Simulation summary

Gd₂O₁₂Pb₃Zr₃ [Im-3m, #229] | r2SCAN (remark: the magnetic order is undecided) | max. atomic moment: 6.85 μ_B | magnetisation μ0M: 0.00 T | energy of the lowest non-ferromagnetic order relative to the ferromagnetic state: -0.3 meV per magnetic atom
Ag7Nb8O24 [R3] | r2SCAN (remark: the magnetic order is undecided) | max. atomic moment: 0.10 μ_B | magnetisation μ0M: 0.02 T | abs(P(EF)): 64 % | energy of the lowest non-ferromagnetic order relative to the ferromagnetic state: 3 meV per magnetic atom
Fe₅O₂₁Sr₉W [Cm, #8] | r²SCAN+U (remark: the magnetic order is undecided) | max. atomic moment: 3.85 μ_B | magnetisation μ0M: 0.30 T | abs(P(EF)): 100 % | energy of the lowest non-ferromagnetic order relative to the ferromagnetic state: -11 meV per magnetic atom
V9S16 [Pm] | r2SCAN (remark: the magnetic order is undecided) | max. atomic moment: 1.63 μ_B | magnetisation μ0M: 0.00 T | energy of the lowest non-ferromagnetic order relative to the ferromagnetic state: -5 meV per magnetic atom
MgCrTi2N4 [I-4m2] | r2SCAN | max. atomic moment: 2.21 μ_B | magnetisation μ0M: 0.32 T | abs(P(EF)): 65 % | energy of the lowest non-ferromagnetic order relative to the ferromagnetic state: 50 meV per magnetic atom
N₁₀Zr₇ [C2/m, #12] | r2SCAN (remark: the magnetic order is undecided) | max. atomic moment: 0.69 μ_B | magnetisation μ0M: 0.00 T | abs(P(EF)): 0.00 % | energy of the lowest non-ferromagnetic order relative to the ferromagnetic state: 0.0 meV per magnetic atom
Ag₈CrF₄₈V₇ [C2/m, #12] | r2SCAN (remark: the magnetic order is undecided) | max. atomic moment: 1.40 μ_B | magnetisation μ0M: 0.01 T | energy of the lowest non-ferromagnetic order relative to the ferromagnetic state: 0.0 meV per magnetic atom
AlBMn₂ [Cmcm, #63] | r2SCAN | max. atomic moment: 3.13 μ_B | magnetisation μ0M: 0.00 T | abs(P(EF)): 0.00 % | energy of the lowest non-ferromagnetic order relative to the ferromagnetic state: -23 meV per magnetic atom